DFT results

Task: estimate the DFT-PBEsol result for hexagonal Co₃PtNi₃ (space group P6₃/m).
Answer: elastic tensor component C13 146.6 GPa, elastic tensor component C33 424.8 GPa, elastic tensor component C44 75.96 GPa, largest local magnetic moment (spin contribution) 1.773 μB, νH 0.321 and polycrystalline longitudinal elastic wave velocity vl 5.629 km/s